formula & symmetry & case & functional & remark & result \\
\hline
Si$_2$H$_6$(ads) → 2 SiH$_3$(ads) on TaSi$_2$(10$\bar{1}$2) with Si termination & - & - & rev-vdW-DF2 & this method missed its lab check; an adsorbate has partly split; it probably has a faster way to split; no saddle, as the path falls straight to the products & maximum energy along the proposed reaction path, relative to the adsorbed reactant 0.19 eV \\
(0001)-oriented wurtzite AlN between short-circuited silicon-terminated CoSi$_2$(111) electrodes & - & 8 cation planes thick, fluorite-type CoSi2 strained to fit the film, abrupt single-domain model, at the interface that the polarization points toward & r2SCAN+rVV10 & not checked against measurements; an electrode reconstructed & areal density of contacts between aluminum in the film and silicon in the electrode 12.0 per nm²; closest Al(film)···Si(electrode) contact 2.41 Å; ⟨d⟩ of Al(film)–Si(electrode) contacts 2.68 Å; areal density of contacts between aluminum in the film and cobalt in the electrode 6.0 per nm²; closest Al(film)···Co(electrode) contact 2.90 Å; ⟨d⟩ of Al(film)–Co(electrode) contacts 2.92 Å \\
amorphous SiO2 with 4.1 OH per nm² & - & trichloro(cyclopentadienyl)hafnium adsorbed on a full inhibitor layer of acetic acid (bound by AcOH + OH* → C2H3O2* + H2O; 3.4 per nm²), 1.45 nm² cell, gas at 10 Pa & transition-state theory on r2SCAN+rVV10 & not checked against measurements; one patch of a glass that a learned potential made; the slab has a lower form; with estimated vibrations & log10 θ$_{eq}$ of the intact molecule at 250 °C, neglecting reactions -7.0 \\
HfO$_4$Zr & Pc & Zr monovacancy, polar orthorhombic phase, Hf and Zr in alternate (001) planes, charge -3, spin 1/2, about C1 symmetry, nucleus: Zr with 7 O at 2.03 to 2.28 Å, 3.2 Å from the atom with the most spin & DD-PBE0 on HSE06 geometries & this charge is never the stable one & C$_Q$(⁹¹Zr) -20.1 MHz; atomic spin population (Voronoi partitioning) -0.003 electrons \\
substitutional Sn at the Al site of the Σ5 (310)[001] symmetric tilt grain boundary in CsCl-type NiAl & - & one solute per 0.78 nm² of boundary area & PBEsol & not checked against measurements & Rice-Wang strengthening energy per solute atom (positive = strengthening, negative = embrittling), solute in its most stable site on either fracture surface -0.86 eV \\
FeCl2(10-14) & - & reaction Fe* + 2 Cl* + 2 PMe3(g) → Fe vacancy + FeCl2(PMe3)2(g) at a top Fe atom (originally bonded to 5 Cl), 1.50 nm² cell & HSE06-D3(BJ)//r2SCAN+rVV10 & not checked against measurements; includes a rearrangement of the surface; the vacancy's form may be peculiar to r2SCAN+rVV10 & overall reaction energy per atom removed 0.92 eV \\
amorphous InGaZnO4 (cooled at 270 K/ps) & - & O atom (neighbours Ga at 1.86 Å (which has 4 O), Ga at 1.99 Å (5 O), Zn at 2.04 Å (4 O), Zn at 2.47 Å (4 O); 2.45 Å from the defect) at an O vacancy holding one H (charge +1; as H on metal; the missing O was bonded to 1 Ga and 3 Zn; nearest metals Ga at 1.8 Å, Zn at 2.1 Å, Zn at 2.3 Å, Zn at 2.8 Å and Zn at 2.9 Å) & r2SCAN & not checked against measurements; a learned potential made the glass; without the cell's charged background, about 0.2 eV higher per unit of positive charge; with the core hole its sign may differ & initial-state O 1s core-level shift (CLS) from the mean O binding energy in the defect-free film 0.35 eV; initial-state ΔBE(O 1s) vs. the same atom without the defect 0.74 eV \\
[Cd(H$_3$SiO$_4$)(H$_2$O)$_5$]⁺(aq) & - & octahedral, singlet, ligand bound by 1 O, protonated at O ×3; ligand, in any protonation state: silicate & ωB97M-V/SMD//B3LYP-D4 with no outer waters & - & Wiberg bond index (WBI) for Cd–O(ligand) 0.17; lowest Wiberg index between cadmium and an aqua ligand 0.09; WBI_max(Cd–OH₂) 0.10 \\